Simulation summary

PBEsol run on Hf1 O8 Zr3 (Amm2, No. 38), neutral O-site vacancy (VO) (site 3 of 6), 24-atom cell, from the pure elements finished: defect formation energy = 6.10 eV